First-principles data

BaAgAs (space group P-6m2) was studied in r²SCAN+rVV10, where its Im ε_inter at ħω = 0.5 eV equals 0.01, its Im ε_inter at ħω = 0.75 eV equals 1.4, its Im ε_inter at ħω = 1 eV equals 3.1, its Im ε_inter at ħω = 1.25 eV equals 3.5, its Im ε_inter at ħω = 1.5 eV equals 4.0 and its Im ε_inter at ħω = 2 eV equals 11. CaAs4 (space group P4_12_12) was studied in r²SCAN+rVV10, where its shear elastic modulus equals 17.3 GPa, its tensile modulus equals 45.7 GPa, its Poisson's coefficient ν equals 0.32, its theoretical density equals 4.21 g/cm^3, its B equals 43.2 GPa and its universal elastic anisotropy index equals 0.92. Within r²SCAN, Sc3IrIn3Sn2 (space group P-62m) is found to have an atomic volume of 22.1 Å3/atom. Within r²SCAN, Sc2Ti4Al3C3 (space group C2/c) is found to have an atomic volume of 14.7 Å3/atom.